DFT results

HSE06 predicts that Ba2AgUO6 in C2/m has a largest sphere-integrated Ag moment magnitude of 0.48 μB and a largest sphere-integrated O moment magnitude of 0.11 μB.